MgZnSe2 (R3m, no. 160), (11-20) surface plane, 6.1 Å thin film; PBEsol; electron affinity 3.6 eV
alpha-quartz SiO2, (0001) surface plane, 5.5 Å thin film; PBEsol; electron affinity 4.8 eV; vs expt.: SiO2 (phase not stated): electron affinity 0.9 eV
Ge3Si (P3m1), (11-20) surface, 11.9 Å film, hydrogen-capped; PBE; electron affinity 3.5 eV
PbSe, (110) film, about 13 Å thick, with Ge for the outermost Pb; r2SCAN+rVV10; electron affinity 4.8 eV
Sn3SiS8 (C2/m, no. 12), nanosheet, 2 layers thick; LDA; electron affinity 5.7 eV
beta-HgS (F-43m, no. 216), (110) surface plane, 12.5 Å thin film; PBE; electron affinity 5.0 eV
SnSiO4 (C222_1, no. 20), (110) surface plane, 5.1 Å thin film; PBEsol; electron affinity 5.6 eV
SnSi2Ge3 (I-4m2, no. 119), (100) surface plane, H-passivated thin film, t = 8.1 Å; PBE; electron affinity 3.5 eV
Ga2AlAs3 (Imm2, no. 44), (010) surface plane, 6.0 Å thin film; r2SCAN; electron affinity 5.0 eV
HfZrO4 (Cmmm, no. 65), (100) surface plane, 6.9 Å thin film; PBE; electron affinity 3.4 eV
HfPtS4 (P2/m, no. 10), nanosheet, 3 layers thick; PBEsol; electron affinity 5.3 eV
GaAs, (110)-cut slab, ≈10 Å thick, As → P substitution at the outermost As sites; LDA; electron affinity 4.5 eV
K3Sb (P6_3/mmc, no. 194), (0001) surface plane, 10.7 Å thin film; HSE06@PBE; electron affinity 1.7 eV; vs expt.: K3Sb (hexagonal, P63/mmc): electron affinity 1.6 eV (n-type)
HfSiC2 (R3m), (11-20) surface, 11.5 Å film; PBEsol; electron affinity 3.2 eV
PbSi9 (R3m, no. 160), (11-20) surface plane, 5.9 Å thin film; PBE; electron affinity 4.0 eV
BiSbSeTe2, sheet; rVV10; electron affinity 4.5 eV
Na2HgO2 (I4/mmm, no. 139), (110) surface plane, 4.9 Å thin film; PBE; electron affinity 2.8 eV
InGaS2 (R3m, no. 160), nanosheet, layer number N = 1; LDA (remark: doubtful); electron affinity 4.8 eV
YScInN3 (Imm2, no. 44), (010) surface plane, 9.4 Å thin film; optB88-vdW; electron affinity 2.9 eV
Pb5S3SeTe (R3m, no. 160), (11-20) surface plane, 8.6 Å thin film; r2SCAN; electron affinity 3.4 eV
ZrSnS4 (P2/m), sheet, 3 layers; HSE06; electron affinity 6.1 eV
GeSiO4 (Pc, no. 7), (010) surface plane, 21.2 Å thin film; PBE; electron affinity 5.2 eV
Si2N2O, (110)-cut slab, ≈14 Å thick, N → Sb substitution at the outermost N sites; PBEsol+D3; electron affinity 4.2 eV
monoclinic HfO2 (P2_1/c, no. 14), (001) surface plane, 5.2 Å thin film; HSE06@PBE; electron affinity 2.2 eV; vs expt.: HfO2 (phase not stated): electron affinity 2.5 eV
MoSeS (C2/m, no. 12), nanosheet, 2 layers thick; HSE06@PBE; electron affinity 3.7 eV
ScAlN2 (P4/mmm, no. 123), (110) surface plane, 6.4 Å thin film; HSE06; electron affinity 1.8 eV
In2GaAs3 (I-4m2, no. 119), (100) surface plane, 8.4 Å thin film; PBE; electron affinity 4.0 eV
HfSnS4 (C2/m, no. 12), nanosheet, layer number N = 1; rev-vdW-DF2; electron affinity 6.4 eV
molybdomenite (PbSeO3), (001) surface plane, 12.8 Å thin film; r2SCAN; electron affinity 2.1 eV
CdBr2, sheet; HSE06; electron affinity 3.5 eV
InAl2Sb3 (I-4m2, no. 119), (100) surface plane, 4.4 Å thin film; r2SCAN+D4; electron affinity 3.7 eV
InGaAlP3 (P3m1, no. 156), (11-20) surface plane, 4.0 Å thin film; WC; electron affinity 3.7 eV